Computed values

reaction Mo(PhEt)2* → Mo(cyclo[C(CHCH3)CHCHCHCHCH])(PhEt)* + H* on Mo(321) precovered with 7.8 O per nm², 1.67 nm² cell, PhEt: ethylbenzene by harmonic transition-state theory on optB88-vdW//rev-vdW-DF2 (remark: the same calculation in rev-vdW-DF2 missed its lab check on clean surfaces' barriers; may be too fast, as any rise to the separated fragments isn't counted) -> log10 of the probability of reaction per impinging gas molecule at 300 °C, provided the layer does not block it 0.0